Q: What does rSCAN give for the neutral N_i defect in trigonal ordered Ta0.5Nb0.5N in P-3m1, #164 (cell size N_atoms = 36)?
A: The mean density of states in a window of roughly ±0.4 eV centred on EF is 0.322 states/eV per atom.

Task: estimate the PBEsol result for the (100) surface of VWMoGe6 in Fmm2 (9.3 Å film).
Answer: net magnetic moment μ 0.1 μB/atom

Q: What does LDA give for the Mo_Ti defect in cubic Ti6Al2O in Fm-3m, #225 (substitution level 1/24) (remark: doubtful: it includes the strain energy of another functional's geometry)?
A: The substitution energy is 0.6 eV.

Task: estimate the HSE06 result for the (001) facet of monoclinic Sc3Zn4Al2 in C2/m, #12 (14.5 Å thick layer) (remark: doubtful: it includes the strain energy of another functional's geometry).
Answer: γ_surf 1.2 J/m²